ωB97M-V//r²SCAN+rVV10 gives the reaction O-H* + Si(nBu)(OH)3 → O-Si(nBu)(OH)2* + H2O (Si(nBu)(OH)3 = butyltrihydroxysilane) on methylated amorphous SiO2 (a model of SiOCH), with 2.8 Si-CH3 and 1.4 OH per nm² (1.45 nm² cell) (remark: r2SCAN+rVV10 missed its lab check on barriers; one patch of a glass that a learned potential made; the slab may have a lower form) an activation barrier (from the adsorbed state) of 1.42 eV and a transition-state energy (relative to the separated reactants) of 0.25 eV.